With HSE06, we obtain for FrRb5Zn2O5 (space group Cm) a computed bandgap of 2.85 eV.